Crystal  Symmetry  System  Theory  Remark  Result
gaseous SbCl2(NMe2)  -  name: dichloro(dimethylamido)antimony  G0W0@ωB97X-D3(BJ)//ωB97X-D3(BJ)  not checked against measurements  binding energy of occupied level 2 counted down from the HOMO, degenerate levels counted once 10.2 eV; binding energy of occupied level 3 counted down from the HOMO, degenerate levels counted once 11.2 eV; binding energy of occupied level 4 counted down from the HOMO, degenerate levels counted once 11.7 eV; binding energy of occupied level 5 counted down from the HOMO, degenerate levels counted once 12.3 eV; binding energy of occupied level 6 counted down from the HOMO, degenerate levels counted once 13.0 eV; binding energy of occupied level 7 counted down from the HOMO, degenerate levels counted once 13.4 eV
anatase TiO2  I41/amd  Mg on Ti's site, net spin 1 μB at charge -1 and 0 μB at charge -2  r2SCAN  one charge is never the lowest (negative U)  total mass-weighted distortion ΔQ (-1/-2) 2.24 amu^½ Å; largest atomic displacement between the -1 and -2 charge states 0.18 Å